First-principles data

Formula & Case & Theory & Remark & Result \\
\hline
adsorbate-free Cu (111) facet & Cl atom (in ClSi; bonded to Si) of reacted SiCl2 (split into ClSi (on Cu) and Cl (on Cu)), coverage 1.14 per nm² & r2SCAN ΔSCF on r2SCAN+rVV10 geometries & not checked against measurements; other products may be lower & core-level Cl 2p3/2 binding-energy shift (relative to Cl bonded to Si in gaseous SiCl2, after adding the adsorbate-free surface's work function) -2.15 eV; initial-state part of the Cl 2p3/2 shift (relative to Cl bonded to Si in gaseous SiCl2, after adding the adsorbate-free surface's work function) 0.34 eV; final-state (screening) part of the Cl 2p3/2 shift (relative to Cl bonded to Si in gaseous SiCl2, after adding the adsorbate-free surface's work function) -2.49 eV \\
α-Al$_2$O$_3$ & Mn at the Al position, charge -1, 5 unpaired electrons, no free-carrier scattering, 1e20 defects/cm³, averaged over directions & r2SCAN + T-matrix and Boltzmann transport & this method missed its lab check on dopants that give free carriers; leaves out scattering by the defect's spin or reorientation & lattice thermal conductivity at 300 K (with only the defect's mass change) 36.6 W/(m K) \\